crystal  symmetry  case  method  remark  maximum zone-center phonon frequency (no LO-TO splitting) [cm⁻¹]  experiment
monoclinic hafnia  P2_1/c  -1.5% biaxial strain parallel to (001)  DFT (PBEsol)  without LO-TO splitting  798  unstrained HfO2 (monoclinic, P21/c): highest zone-centre phonon = 774 cm⁻¹ (highest Raman-active mode, Raman spectroscopy)
Na2TaBiS6  R-3  -  MACE-MPA-0 (machine-learned potential)  without LO-TO splitting  354  -